Computed values

## Hf1 Mg4 O8 Si1 (#216)
PBE results
volume: 10.9 Å^3/atom

## As1 Ga1 In2 P2 (#44), (001) biaxial strain, ε = +1.5%
WC results
volume: 24.8 Å^3/atom